First-principles data

* B27 SiTi: DFT (PBEsol) V/N 14.5 Å³ per atom